Computed values

We ran r²SCAN on EuC2 [C2/c] and found that its Eu 5d projected DOS at the Fermi level (states/eV per Eu atom) is 0.057, its Eu 4f projected DOS at the Fermi level (states/eV per Eu atom) is 1.76 and its C 2p projected DOS at the Fermi level (states/eV per C atom) is 0.030.

When the Ba-Ag compound BaAg$_{12}$ [I4/mmm, No. 139] is calculated with r²SCAN, the Ba 5d projected DOS at the Fermi level (states/eV per Ba atom) is 0.55 and the Ag 4d projected DOS at the Fermi level (states/eV per Ag atom) is 0.033.

We ran r²SCAN on rhodium platinum germanide (Rh$_{2}$PtGe) [Cmcm, No. 63] and found that its Rh 4d projected DOS at the Fermi level (states/eV per Rh atom) is 1.04, its Pt 5d projected DOS at the Fermi level (states/eV per Pt atom) is 0.79, its Ge 4s projected DOS at the Fermi level (states/eV per Ge atom) is 0.039 and its Ge 4p projected DOS at the Fermi level (states/eV per Ge atom) is 0.13.

When La2Rh3IrSi4 [P-4m2] is calculated with r²SCAN, the La 5d projected DOS at the Fermi level (states/eV per La atom) is 0.86, the La 4f projected DOS at the Fermi level (states/eV per La atom) is 0.10, the Rh 4d projected DOS at the Fermi level (states/eV per Rh atom) is 0.51, the Ir 5d projected DOS at the Fermi level (states/eV per Ir atom) is 0.33 and the Si 3p projected DOS at the Fermi level (states/eV per Si atom) is 0.46.

We ran r²SCAN on BaAgAu2Si [P4/mmm] and found that its Ba 5d projected DOS at the Fermi level (states/eV per Ba atom) is 0.48, its Ag 4d projected DOS at the Fermi level (states/eV per Ag atom) is 0.022, its Au 5d projected DOS at the Fermi level (states/eV per Au atom) is 0.037 and its Si 3p projected DOS at the Fermi level (states/eV per Si atom) is 0.20.

We ran r²SCAN on yttrium palladium silicide (YPd$_{2}$Si$_{2}$) [I4/mmm, No. 139] and found that its Y 4d projected DOS at the Fermi level (states/eV per Y atom) is 0.59, its Pd 4d projected DOS at the Fermi level (states/eV per Pd atom) is 0.31 and its Si 3p projected DOS at the Fermi level (states/eV per Si atom) is 0.32.

We ran r²SCAN on La3Ir2Cu2Ge4 [Immm] and found that its La 5d projected DOS at the Fermi level (states/eV per La atom) is 1.01, its La 4f projected DOS at the Fermi level (states/eV per La atom) is 0.087, its Ir 5d projected DOS at the Fermi level (states/eV per Ir atom) is 0.32, its Cu 3d projected DOS at the Fermi level (states/eV per Cu atom) is 0.11, its Ge 4s projected DOS at the Fermi level (states/eV per Ge atom) is 0.031 and its Ge 4p projected DOS at the Fermi level (states/eV per Ge atom) is 0.29.

When CuPS$_{3}$ [C2/m, No. 12] is calculated with r²SCAN+rVV10, the Cu 3d projected DOS at the Fermi level (states/eV per Cu atom) is 0.58, the P 3p projected DOS at the Fermi level (states/eV per P atom) is 0.027 and the S 3p projected DOS at the Fermi level (states/eV per S atom) is 0.35.

We ran r²SCAN on Sc3MnFe8 [R3m] and found that its Sc 3d projected DOS at the Fermi level (states/eV per Sc atom) is 0.85, its Mn 3d projected DOS at the Fermi level (states/eV per Mn atom) is 1.35 and its Fe 3d projected DOS at the Fermi level (states/eV per Fe atom) is 0.81.

When the Y-Mg-Ni compound Y$_{3}$Mg$_{4}$Ni$_{4}$ [Immm, No. 71] is calculated with r²SCAN, the Y 4d projected DOS at the Fermi level (states/eV per Y atom) is 0.92 and the Ni 3d projected DOS at the Fermi level (states/eV per Ni atom) is 0.38.

We ran r²SCAN on the Ca-Mg-Au-Zn compound CaMgAuZn [F$\bar{4}$3m, No. 216] and found that its Ca 3d projected DOS at the Fermi level (states/eV per Ca atom) is 0.74, its Au 5d projected DOS at the Fermi level (states/eV per Au atom) is 0.053 and its Zn 3d projected DOS at the Fermi level (states/eV per Zn atom) is 0.004.

When the Sc-Pt-In compound ScPtIn [P$\bar{6}$2m, No. 189] is calculated with r²SCAN, the Sc 3d projected DOS at the Fermi level (states/eV per Sc atom) is 1.04, the Pt 5d projected DOS at the Fermi level (states/eV per Pt atom) is 0.22, the In 5s projected DOS at the Fermi level (states/eV per In atom) is 0.024 and the In 5p projected DOS at the Fermi level (states/eV per In atom) is 0.71.

When NbRuB [P-62m] is calculated with r²SCAN, the Nb 4d projected DOS at the Fermi level (states/eV per Nb atom) is 0.69, the Ru 4d projected DOS at the Fermi level (states/eV per Ru atom) is 0.72 and the B 2p projected DOS at the Fermi level (states/eV per B atom) is 0.17.

When Sc4IrPt5 [C2/m] is calculated with r²SCAN, the Sc 3d projected DOS at the Fermi level (states/eV per Sc atom) is 0.36, the Ir 5d projected DOS at the Fermi level (states/eV per Ir atom) is 0.23 and the Pt 5d projected DOS at the Fermi level (states/eV per Pt atom) is 0.15.

When yttrium tin telluride (Y$_{4}$SnTe$_{3}$) [Cmmm, No. 65] is calculated with r²SCAN+rVV10, the Y 4d projected DOS at the Fermi level (states/eV per Y atom) is 0.59, the Sn 5s projected DOS at the Fermi level (states/eV per Sn atom) is 0.004, the Sn 5p projected DOS at the Fermi level (states/eV per Sn atom) is 0.11, the Te 5s projected DOS at the Fermi level (states/eV per Te atom) is 0.004 and the Te 5p projected DOS at the Fermi level (states/eV per Te atom) is 0.068.

We ran r²SCAN on Ca4Pd [I41/amd] and found that its Ca 3d projected DOS at the Fermi level (states/eV per Ca atom) is 0.46 and its Pd 4d projected DOS at the Fermi level (states/eV per Pd atom) is 0.054.